According to r²SCAN, a silicon substitutional on nitrogen (next to 3 In and 1 Sc) in Sc₂In₃AlN₆ (space group P31m, #157) (1/18 substitution) has a net spin moment of the cell of 0.995 μB and a largest spin moment on one atom of 0.171 μB.
According to PBEsol, a molybdenum substitutional on germanium (5-fold site) in tetragonal Ru₂Ge₃ (Mo doping level: 4.17%) has a net spin moment of the cell of 2 μB and a largest spin moment on one atom of 0.807 μB.
At the r²SCAN level, a selenium substitutional on indium in thortveitite-type indium disilicate (1/6 substitution) shows a net spin moment of the cell of 1 μB and a largest spin moment on one atom of 0.354 μB.
At the PBEsol level, the neutral lanthanum vacancy in La₂WO₆ (space group P2₁/c, #14) (36-atom supercell) (remark: doubtful: two programs disagree under PBEsol) shows a net spin moment of the cell of 1 μB.
At the EV93 level, a phosphorus substitutional on tellurium in Sr₂OTe (space group P4/nmm, #129) (1/8 substitution) shows a net spin moment of the cell of 0.994 μB.
At the vdW-DF-C09 level, the neutral sodium vacancy in NaAgF₆ (space group R3̄, #148) (32-atom supercell) shows a net spin moment of the cell of 1 μB and a largest spin moment on one atom of 0.106 μB.
According to LDA, the neutral scandium vacancy (site 2 of 2) in Sc₂ZnVO₆ (space group P1, #1) (30-atom supercell) has a net spin moment of the cell of 0.000 μB and a largest spin moment on one atom of 0.000 μB.
According to r²SCAN, a carbon substitutional on gallium (site 2 of 2) in CaGa₄O₇ (space group C2/c, #15) (1/8 substitution) has a net spin moment of the cell of 1 μB and a largest spin moment on one atom of 0.141 μB.
At the r²SCAN+rVV10 level, a zirconium substitutional on scandium (next to 5 Cl and 1 Co) in Sc₇CoCl₁₂ (space group R3̄, #148) (1/14 substitution) shows a net spin moment of the cell of 1 μB and a largest spin moment on one atom of 0.456 μB.
According to r²SCAN+D4, Se substituting for O (2-fold site) in CuSO3 (space group C2/m) (1 in 18) has a net spin moment of the cell of 0.000 μB and a largest spin moment on one atom of 0.624 μB.
At the PBEsol+SOC level, a substitutional molybdenum atom in germanium (space group P3̄m1, #164) (1/36 substitution) shows a net spin moment of the cell of 1.989 μB, a largest spin moment on one atom of 1.538 μB and a largest orbital moment on one atom, in size of 0.005 μB.
At the TASK level, Cr substituting for Zn in wurtzite ZnSe (space group P63mc) (1 in 18) shows a net spin moment of the cell of 4 μB and a largest spin moment on one atom of 3.604 μB.